First-principles data

With r2SCAN, we obtain for Y16ZnRu15O48 in P-1 a ΔE_f of -2.46 eV/atom.
In the lab, Al2S3 (P61) shows a formation enthalpy of -172.9 kcal/mol, or -1.5 eV/atom (298 K, combustion microbomb calorimetry). Calculations on alpha-Al2S3 in P61 (no spin) with r2SCAN yield a ΔE_f of -1.24 eV/atom.